Simulation summary

compound, symmetry, case, method, remark, result
BaSiP₂O₈, C2/m, at p = 3 GPa, MACE-MPA-0 (machine-learned potential), -, mean atomic volume 12.5 Å^3/atom
Ru3Zn, P-6m2, -, HSE12, -, mean atomic volume 13.3 Å^3/atom
Cd3Be2S4Te, R3m, -, r²SCAN, -, lowest optical phonon frequency at Γ (imaginary shown as negative) 29.96 cm-1
La₂Si₂Te, R3̄m, -, HSEsol+SOC, -, mean density of states in a window of roughly ±0.2 eV centred on E_F 0.272 states/eV per atom
IrCu₂Zn, I4/mmm, same cell size and shape as IrRh₂Zn, r²SCAN, -, mean density of states in a window of roughly ±0.2 eV centred on E_F 0.587 states/eV per atom; Fermi velocity averaged over the Fermi surface 4.158 10⁵ m/s; polarization-averaged intraband plasma energy 4.710 eV; Drude plasma frequency for light polarized in the basal plane 4.799 eV; free-carrier plasma energy in the c direction 4.528 eV; (ρλ)_avg over directions 11.27 10⁻¹⁶ Ω m²
ZrTi3C4, Pm-3m, -, PET-OMAD-S (machine-learned potential), -, mean atomic volume 10.7 Å^3/atom
SrCa₃Cl₈, Pm3̄m, -, GGA-PBEsol, -, static dielectric constant κ 9.6
Au₂GeO₃, Cc, -, GGA-PBEsol, -, formation energy per atom -0.59 eV per atom
Cu₂InGaTe₄, I4̄, -, HSE, doubtful: it includes the strain energy of another functional's geometry, formation energy per atom -0.42 eV per atom
InGa₅B₂Sb₈, R3m, under uniaxial strain of -2% in the [112̄0] direction, r²SCAN, without LO-TO splitting, highest-frequency Γ mode without LO–TO splitting 546 cm-1
AuPS₂, Pm, +1% biaxial strain parallel to (100), HSE06+D3, -, lattice constant a 5.451 Å; b-axis length 3.247 Å; lattice parameter c 5.596 Å; crystal density 5.214 g/cm³; mean nearest-neighbor separation 2.107 Å; min. P–1NN distance 1.995 Å
Lu₆In₂O, Fm3̄m, -, DFT-LDA, -, mean atomic volume 21.4 Å^3/atom
AlRu₂B₂, P4/mbm, -, HSE03, -, mean density of states in a window of roughly ±0.2 eV centred on E_F 0.279 states/eV per atom
Nb₃Hg, Pm3̄n, -, r²SCAN, without LO-TO splitting, highest-frequency Γ mode without LO–TO splitting 194 cm-1
Au2PdIn, I-4m2, -, r²SCAN, -, "crystal density 14.62 g/cm³; mean nearest-neighbor separation 2.903 Å; lattice constant a 4.146 Å; ⟨d_NN⟩ (Pd site, 12-fold coordination) 2.913 Å"
Pb3GeO6, R-3, -, GGA-PBEsol, -, elastic stiffness constant C13 75.83 GPa; elastic stiffness constant C33 219.2 GPa; elastic stiffness constant C44 51.40 GPa; Poisson's ratio ν_H in the Hill approximation 0.316; v_L (polycrystal) 4.364 km s⁻¹; aggregate shear-wave velocity V_S 2.263 km s⁻¹